Calculated properties

At the r²SCAN level, spinel Mg2VO4 shows a crystal density of 3.76 g/cc, an energy above the lowest-energy combination of other phases of 45 meV atom⁻¹ and a crystal binding energy relative to isolated atoms of 5.59 eV atom⁻¹. Experiment gives it a density of 3.66 g/cm³ (spinel, X-ray density).